Relaxed structures from a DFT study of Nb on Si's site at the 30° Shockley partial in Si (Fd-3m)

They can include metastable forms and reference structures, such as a clean host or a free molecule. Learned potentials proposed many of the starting structures, and made any amorphous part.

The defect in the dipole's cell (NbSi575, net moment 1 μB), relaxed in r2SCAN:
576
Lattice="20.5541 -18.8822 0.9265 19.5229 18.8822 -0.7957 0 0 15.3992" pbc="T T T"
Si 11.992 9.021 -0.309
Si 27.566 9.826 -0.275
Si 25.379 6.677 -0.179
Si 25.359 9.024 -0.188
Si 14.232 9.805 -0.198
Si 14.258 12.172 -0.179
Si 16.551 3.53 -0.081
Si 23.224 3.532 -0.069
Si 16.499 5.886 -0.147
Si 23.171 5.884 -0.124
Si 18.725 6.666 -0.121
Si 18.706 9.022 -0.137
Si 20.929 9.806 -0.135
Si 20.937 12.163 -0.108
Si 23.156 12.95 -0.135
Si 16.499 12.95 -0.116
Si 23.191 15.306 -0.07
Si 21.018 2.741 -0.041
Si 16.556 15.31 -0.046
Si 18.797 16.105 -0.022
Si 12.38 -0.412 0.142
Si 18.921 -0.398 0.086
Si 14.553 0.387 0.071
Si 21.128 0.387 0.066
Si 12.423 -2.779 0.266
Si 25.752 -2.755 0.279
Si 28.087 -6.68 0.425
Si 10.287 -6.034 0.43
Si 10.284 -3.726 0.434
Si 8.047 -6.725 0.549
Si 30.354 -3.556 0.529
Si 30.34 -5.916 0.56
Si 5.875 -2.772 0.666
Si 32.601 -2.743 0.839
Si 5.949 -0.392 0.843
Si 3.785 0.409 0.933
Si 39.534 -0.408 1.052
Si 37.337 0.395 1.096
Si 4.059 2.763 1.158
Si 6.329 3.526 1.243
Si 32.794 -0.388 1.255
Si 6.373 5.89 1.322
Si 33.101 3.606 1.415
Si 33.126 5.945 1.465
Si 8.623 6.639 1.525
Si 30.894 2.859 1.62
Si 28.697 6.712 1.588
Si 28.687 9.052 1.618
Si 10.882 9.806 1.604
Si 9.185 -0.624 1.716
Si 10.95 2.692 1.684
Si 13.136 5.874 1.687
Si 26.494 5.914 1.742
Si 15.357 9.025 1.74
Si 24.25 9.803 1.747
Si 13.175 3.512 1.767
Si 26.528 3.567 1.802
Si 19.841 5.88 1.814
Si 15.368 6.663 1.763
Si 22.057 6.666 1.802
Si 22.035 9.018 1.787
Si 17.589 9.806 1.785
Si 17.607 12.166 1.811
Si 24.251 12.151 1.772
Si 19.835 12.952 1.827
Si 28.8 -0.396 1.913
Si 17.679 2.742 1.868
Si 24.337 2.748 1.862
Si 19.896 3.526 1.873
Si 19.885 15.309 1.895
Si 22.11 16.106 1.879
Si 15.6 -0.401 2.045
Si 22.243 -0.403 2.004
Si 11.247 0.366 2.039
Si 17.806 0.39 2.009
Si 24.434 0.393 1.987
Si 17.955 -16.119 2.081
Si 20.182 -15.322 2.069
Si 20.234 -12.965 2.145
Si 20.176 -3.538 2.121
Si 15.728 -2.755 2.131
Si 22.392 -2.755 2.133
Si 15.815 -12.159 2.194
Si 22.464 -12.181 2.166
Si 15.818 -9.81 2.223
Si 22.483 -9.822 2.199
Si 18.034 -9.028 2.19
Si 18.014 -6.675 2.181
Si 24.706 -6.683 2.233
Si 13.57 -5.906 2.24
Si 20.231 -5.893 2.175
Si 13.528 -3.553 2.192
Si 26.899 -3.536 2.242
Si 30.862 0.601 2.241
Si 11.385 -9.064 2.339
Si 24.716 -9.045 2.25
Si 26.938 -5.899 2.317
Si 9.169 -2.883 2.325
Si 29.124 -2.72 2.324
Si 29.199 -9.863 2.415
Si 11.374 -6.726 2.365
Si 31.464 -6.706 2.505
Si 6.939 -5.952 2.492
Si 6.959 -3.615 2.541
Si 33.704 -5.919 2.67
Si 33.753 -3.553 2.742
Si 7.252 0.364 2.695
Si 36.015 -2.78 2.816
Si 2.713 -0.406 2.849
Si 0.522 0.399 2.894
Si 36.278 -0.422 3.02
Si 34.112 0.381 3.097
Si 7.474 2.704 3.151
Si 34.192 2.762 3.286
Si 32.023 6.718 3.41
Si 9.746 3.428 3.54
Si 29.783 3.717 3.509
Si 9.751 5.818 3.485
Si 29.783 6.026 3.525
Si 11.99 6.633 3.591
Si 11.998 9.009 3.553
Si 27.577 9.818 3.569
Si 14.319 2.734 3.734
Si 27.648 2.765 3.707
Si 16.495 5.881 3.706
Si 23.177 5.886 3.726
Si 18.721 6.663 3.732
Si 25.384 6.687 3.674
Si 18.705 9.021 3.713
Si 25.363 9.034 3.664
Si 14.233 9.804 3.656
Si 20.929 9.807 3.716
Si 14.258 12.172 3.679
Si 20.943 12.165 3.742
Si 16.498 12.948 3.741
Si 23.165 12.952 3.714
Si 27.697 0.392 3.839
Si 21.021 2.743 3.81
Si 16.545 3.523 3.774
Si 23.227 3.533 3.784
Si 16.552 15.308 3.814
Si 23.212 15.31 3.776
Si 18.79 16.104 3.835
Si 18.946 -0.397 3.934
Si 25.522 -0.401 3.935
Si 21.144 0.39 3.923
Si 21.271 -16.116 3.987
Si 16.876 -15.315 4.029
Si 23.513 -15.322 4.017
Si 19.057 -2.75 4.036
Si 12.23 -0.429 4.049
Si 14.445 0.384 3.955
Si 16.913 -12.959 4.1
Si 23.572 -12.964 4.094
Si 19.133 -12.173 4.079
Si 19.143 -9.816 4.112
Si 21.367 -9.034 4.12
Si 21.349 -6.678 4.109
Si 16.903 -5.892 4.107
Si 23.575 -5.9 4.142
Si 16.849 -3.54 4.057
Si 23.524 -3.543 4.08
Si 12.417 -2.774 4.123
Si 25.743 -2.749 4.126
Si 25.815 -12.19 4.163
Si 12.506 -9.832 4.235
Si 25.841 -9.823 4.189
Si 14.711 -9.028 4.158
Si 14.692 -6.679 4.153
Si 28.082 -9.046 4.31
Si 28.092 -6.666 4.267
Si 10.244 -5.912 4.287
Si 10.225 -3.552 4.297
Si 30.341 -3.459 4.308
Si 8.044 -6.72 4.397
Si 30.332 -5.85 4.367
Si 5.915 -2.791 4.509
Si 6.125 -0.429 4.633
Si 32.629 -2.741 4.655
Si 3.916 0.392 4.739
Si 30.926 0.607 4.707
Si 39.499 -0.409 4.94
Si 32.983 -0.406 4.995
Si 37.312 0.397 4.992
Si 4.078 2.755 4.999
Si 6.342 3.518 5.077
Si 33.13 3.616 5.232
Si 6.382 5.886 5.163
Si 30.929 2.869 5.335
Si 33.137 5.954 5.309
Si 8.629 6.643 5.37
Si 10.874 9.837 5.441
Si 10.921 2.678 5.549
Si 13.128 5.86 5.545
Si 28.685 6.742 5.478
Si 28.682 9.074 5.488
Si 13.159 3.494 5.624
Si 26.538 3.547 5.633
Si 26.496 5.902 5.588
Si 15.361 6.656 5.615
Si 15.356 9.019 5.591
Si 22.036 9.017 5.637
Si 17.589 9.802 5.636
Si 24.249 9.803 5.6
Si 24.247 12.15 5.628
Si 28.985 -0.36 5.7
Si 17.686 2.744 5.718
Si 24.342 2.747 5.714
Si 19.902 3.526 5.726
Si 19.845 5.881 5.664
Si 22.061 6.664 5.652
Si 17.611 12.162 5.662
Si 19.84 12.951 5.675
Si 19.893 15.309 5.742
Si 22.12 16.108 5.721
Si 17.834 0.392 5.844
Si 17.953 -16.115 5.938
Si 20.18 -15.317 5.926
Si 15.637 -0.401 5.858
Si 22.25 -0.401 5.87
Si 24.444 0.394 5.854
Si 20.234 -12.96 5.997
Si 15.824 -12.152 6.039
Si 22.464 -12.173 6.019
Si 22.486 -9.813 6.049
Si 18.038 -9.024 6.042
Si 18.015 -6.671 6.035
Si 20.232 -5.89 6.028
Si 13.536 -3.554 6.042
Si 20.179 -3.536 5.975
Si 15.735 -2.754 5.975
Si 22.395 -2.754 5.987
Si 11.09 0.347 5.989
Si 15.822 -9.804 6.073
Si 24.72 -9.034 6.101
Si 24.716 -6.67 6.081
Si 13.577 -5.906 6.083
Si 26.92 -3.51 6.083
Si 11.386 -9.063 6.164
Si 11.379 -6.727 6.166
Si 26.951 -5.879 6.161
Si 29.157 -2.691 6.156
Si 29.201 -9.856 6.261
Si 31.445 -6.661 6.334
Si 6.934 -5.957 6.348
Si 9.142 -2.873 6.303
Si 6.941 -3.62 6.42
Si 33.693 -5.906 6.52
Si 33.736 -3.539 6.595
Si 7.087 0.394 6.648
Si 35.998 -2.771 6.669
Si 2.771 -0.404 6.653
Si 0.576 0.399 6.715
Si 36.185 -0.407 6.901
Si 9.139 -0.621 6.959
Si 33.996 0.424 6.977
Si 7.445 2.723 7.021
Si 34.165 2.787 7.139
Si 29.828 3.596 7.311
Si 9.743 5.828 7.337
Si 32.029 6.726 7.254
Si 9.73 3.439 7.396
Si 29.819 5.943 7.353
Si 11.982 6.646 7.437
Si 11.99 9.027 7.393
Si 27.564 9.831 7.424
Si 27.658 2.77 7.549
Si 25.385 6.671 7.523
Si 25.362 9.021 7.512
Si 14.231 9.807 7.502
Si 14.256 12.175 7.523
Si 27.845 0.422 7.642
Si 14.332 2.732 7.581
Si 16.551 3.53 7.622
Si 23.234 3.527 7.638
Si 16.5 5.886 7.555
Si 23.176 5.881 7.579
Si 18.725 6.666 7.582
Si 18.706 9.023 7.565
Si 20.929 9.807 7.567
Si 20.938 12.164 7.594
Si 16.498 12.951 7.585
Si 23.156 12.952 7.567
Si 23.191 15.307 7.632
Si 21.027 2.739 7.663
Si 16.556 15.311 7.656
Si 18.798 16.106 7.68
Si 21.284 -16.115 7.832
Si 12.379 -0.412 7.843
Si 18.938 -0.396 7.8
Si 25.639 -0.388 7.753
Si 14.551 0.386 7.775
Si 21.152 0.387 7.792
Si 16.864 -15.313 7.882
Si 23.525 -15.323 7.858
Si 23.578 -12.963 7.938
Si 19.132 -12.17 7.93
Si 16.848 -3.534 7.91
Si 23.541 -3.531 7.928
Si 19.058 -2.749 7.89
Si 16.91 -12.955 7.951
Si 25.821 -12.193 8.008
Si 19.147 -9.813 7.962
Si 25.845 -9.823 8.036
Si 14.709 -9.027 8.008
Si 21.372 -9.029 7.971
Si 14.686 -6.678 8.006
Si 21.359 -6.671 7.958
Si 16.897 -5.888 7.959
Si 23.586 -5.889 7.991
Si 12.423 -2.779 7.966
Si 25.767 -2.739 7.973
Si 12.495 -9.811 8.084
Si 28.09 -6.658 8.117
Si 10.287 -6.033 8.13
Si 10.283 -3.725 8.133
Si 28.083 -9.04 8.158
Si 8.046 -6.721 8.248
Si 30.325 -5.834 8.22
Si 30.327 -3.44 8.167
Si 5.875 -2.773 8.367
Si 32.605 -2.727 8.514
Si 5.947 -0.392 8.545
Si 3.782 0.41 8.636
Si 39.543 -0.407 8.763
Si 37.35 0.397 8.81
Si 32.882 -0.383 8.888
Si 4.059 2.764 8.859
Si 6.329 3.529 8.943
Si 6.374 5.894 9.021
Si 33.123 3.626 9.102
Si 33.14 5.962 9.16
Si 8.623 6.647 9.223
Si 30.897 2.954 9.261
Si 28.697 6.732 9.29
Si 28.686 9.067 9.32
Si 10.873 9.841 9.29
Si 9.182 -0.624 9.415
Si 10.948 2.692 9.383
Si 13.135 5.876 9.386
Si 26.508 5.897 9.435
Si 15.356 9.028 9.441
Si 24.253 9.801 9.446
Si 13.173 3.513 9.466
Si 26.56 3.544 9.492
Si 19.844 5.88 9.514
Si 15.366 6.666 9.463
Si 22.06 6.664 9.502
Si 22.037 9.017 9.487
Si 17.588 9.808 9.486
Si 24.253 12.15 9.472
Si 17.604 12.168 9.513
Si 19.834 12.953 9.528
Si 30.928 0.668 9.645
Si 17.683 2.742 9.568
Si 24.366 2.742 9.562
Si 19.9 3.525 9.574
Si 19.883 15.31 9.598
Si 22.109 16.108 9.581
Si 15.601 -0.401 9.746
Si 22.331 -0.393 9.713
Si 28.836 -0.34 9.666
Si 11.243 0.366 9.739
Si 17.807 0.39 9.711
Si 24.559 0.393 9.706
Si 17.958 -16.115 9.782
Si 20.185 -15.319 9.771
Si 20.237 -12.961 9.845
Si 20.194 -3.528 9.823
Si 15.729 -2.754 9.831
Si 22.416 -2.747 9.838
Si 22.468 -12.176 9.866
Si 15.827 -12.147 9.891
Si 15.826 -9.799 9.922
Si 22.488 -9.815 9.899
Si 18.042 -9.019 9.889
Si 24.721 -9.035 9.95
Si 18.023 -6.667 9.881
Si 24.717 -6.67 9.932
Si 13.572 -5.903 9.94
Si 20.241 -5.883 9.875
Si 13.529 -3.551 9.892
Si 26.92 -3.51 9.94
Si 11.388 -9.06 10.039
Si 26.948 -5.878 10.015
Si 9.168 -2.884 10.025
Si 29.14 -2.673 10.024
Si 29.198 -9.852 10.112
Si 11.376 -6.723 10.066
Si 31.444 -6.656 10.182
Si 6.941 -5.955 10.195
Si 6.959 -3.617 10.242
Si 33.695 -5.906 10.364
Si 33.738 -3.541 10.434
Si 7.252 0.365 10.394
Si 36.006 -2.775 10.513
Si 2.711 -0.406 10.555
Si 0.519 0.399 10.606
Si 36.265 -0.418 10.728
Si 34.089 0.381 10.804
Si 7.474 2.705 10.851
Si 34.181 2.763 10.988
Si 32.033 6.726 11.108
Si 9.745 3.43 11.239
Si 29.783 3.741 11.192
Si 9.75 5.822 11.182
Si 29.793 6.044 11.22
Si 11.991 9.024 11.24
Si 11.987 6.644 11.283
Si 27.581 9.813 11.277
Si 14.319 2.734 11.432
Si 27.668 2.764 11.415
Si 16.494 5.882 11.404
Si 23.183 5.883 11.423
Si 18.721 6.664 11.43
Si 25.391 6.679 11.365
Si 18.705 9.022 11.412
Si 25.367 9.028 11.359
Si 14.228 9.811 11.353
Si 20.929 9.807 11.414
Si 14.249 12.181 11.376
Si 20.943 12.165 11.44
Si 16.491 12.953 11.44
Si 23.165 12.952 11.413
Si 21.031 2.742 11.506
Si 16.544 3.524 11.471
Si 23.239 3.529 11.478
Si 16.541 15.312 11.514
Si 23.212 15.309 11.476
Si 18.781 16.105 11.536
Si 18.963 -0.395 11.625
Si 21.168 0.389 11.607
Si 21.269 -16.115 11.689
Si 16.87 -15.316 11.728
Si 23.513 -15.322 11.718
Si 19.062 -2.748 11.734
Si 12.227 -0.429 11.748
Si 25.705 -0.356 11.68
Si 14.441 0.384 11.652
Si 27.963 0.422 11.737
Si 16.912 -12.958 11.8
Si 23.572 -12.962 11.794
Si 19.133 -12.17 11.779
Si 19.147 -9.812 11.811
Si 21.372 -9.027 11.82
Si 21.361 -6.668 11.809
Si 16.906 -5.889 11.806
Si 23.59 -5.885 11.843
Si 16.854 -3.538 11.755
Si 23.557 -3.523 11.784
Si 12.416 -2.775 11.823
Si 25.786 -2.717 11.836
Si 25.815 -12.188 11.863
Si 12.512 -9.827 11.935
Si 25.843 -9.82 11.888
Si 14.716 -9.023 11.858
Si 14.696 -6.675 11.853
Si 28.083 -9.039 12.01
Si 28.091 -6.658 11.968
Si 10.244 -5.913 11.988
Si 10.225 -3.552 11.997
Si 30.327 -3.428 12.029
Si 30.947 0.72 12
Si 8.045 -6.723 12.102
Si 30.324 -5.831 12.071
Si 5.916 -2.792 12.209
Si 6.128 -0.43 12.333
Si 32.613 -2.748 12.358
Si 3.919 0.391 12.44
Si 39.479 -0.408 12.648
Si 32.89 -0.406 12.696
Si 37.282 0.395 12.708
Si 4.079 2.755 12.699
Si 6.343 3.518 12.776
Si 33.122 3.611 12.938
Si 6.382 5.886 12.862
Si 30.917 2.857 13.017
Si 33.133 5.95 13.011
Si 8.629 6.642 13.068
Si 10.874 9.834 13.137
Si 10.921 2.679 13.247
Si 13.126 5.865 13.238
Si 28.696 6.72 13.19
Si 28.688 9.058 13.195
Si 13.158 3.498 13.32
Si 26.538 3.559 13.327
Si 26.495 5.907 13.289
Si 15.36 6.658 13.312
Si 22.061 6.664 13.346
Si 15.354 9.021 13.287
Si 22.036 9.016 13.334
Si 17.587 9.803 13.333
Si 24.251 9.799 13.295
Si 24.248 12.147 13.325
Si 17.686 2.744 13.413
Si 24.345 2.747 13.414
Si 19.902 3.526 13.418
Si 19.845 5.881 13.36
Si 17.608 12.162 13.358
Si 19.838 12.951 13.373
Si 19.891 15.309 13.439
Si 22.119 16.107 13.419
Si 15.635 -0.401 13.55
Si 17.832 0.392 13.529
Si 24.462 0.392 13.529
Si 17.942 -16.118 13.64
Si 20.172 -15.32 13.626
Si 22.261 -0.4 13.556
Si 20.23 -12.962 13.698
Si 15.821 -12.156 13.739
Si 22.46 -12.176 13.718
Si 22.484 -9.816 13.749
Si 18.038 -9.025 13.741
Si 18.016 -6.672 13.733
Si 20.234 -5.89 13.726
Si 13.535 -3.555 13.74
Si 20.182 -3.535 13.671
Si 15.733 -2.754 13.672
Si 22.4 -2.752 13.681
Nb 29.504 -0.305 13.748
Si 11.09 0.347 13.688
Si 15.821 -9.806 13.773
Si 24.718 -9.039 13.802
Si 24.714 -6.676 13.784
Si 13.576 -5.907 13.782
Si 26.919 -3.522 13.796
Si 11.387 -9.066 13.865
Si 11.379 -6.729 13.867
Si 26.948 -5.889 13.87
Si 29.2 -9.858 13.959
Si 31.443 -6.667 14.032
Si 6.935 -5.958 14.049
Si 9.143 -2.873 14.003
Si 29.184 -2.801 13.982
Si 6.942 -3.621 14.121
Si 33.687 -5.904 14.222
Si 33.726 -3.535 14.302
Si 2.77 -0.405 14.35
Si 7.09 0.394 14.347
Si 35.985 -2.768 14.373
Si 0.575 0.397 14.411
Si 36.116 -0.401 14.608
Si 9.141 -0.621 14.659
Si 33.895 0.421 14.704
Si 7.446 2.723 14.72
Si 34.143 2.78 14.849
Si 29.823 3.508 15.048
Si 9.744 5.826 15.036
Si 32.02 6.711 14.958
Si 9.731 3.439 15.095
Si 29.825 5.883 15.063
Si 11.984 6.643 15.134
Si 27.694 0.443 15.346
Si 14.332 2.734 15.278
Si 27.615 2.788 15.267
Si 21.281 -16.117 15.53
Si 25.538 -0.41 15.481
Si 16.85 -15.322 15.584
Si 23.522 -15.326 15.557
Si 23.575 -12.968 15.637
Si 19.125 -12.177 15.631
Si 16.843 -3.538 15.606
Si 23.527 -3.542 15.628
Si 19.052 -2.751 15.584
Si 16.901 -12.963 15.652
Si 25.818 -12.2 15.708
Si 19.142 -9.819 15.662
Si 25.84 -9.833 15.737
Si 14.704 -9.035 15.708
Si 21.366 -9.036 15.67
Si 14.682 -6.684 15.705
Si 21.351 -6.678 15.658
Si 16.894 -5.892 15.657
Si 23.577 -5.899 15.691
Si 12.489 -9.823 15.785
Si 28.079 -9.056 15.86
